Calculations on Nb2CoRhB2 (space group P2_1/m) with r²SCAN yield an incompressibility of 278 GPa.
With r²SCAN, we obtain for CoZnGe (space group Cmce) an incompressibility of 104 GPa.
Calculations on Sc3B5C (space group P-62m) with r2SCAN+rVV10 yield an incompressibility of 211 GPa.
Calculations on ScPtCd (space group Cmcm) with r²SCAN yield an incompressibility of 115 GPa.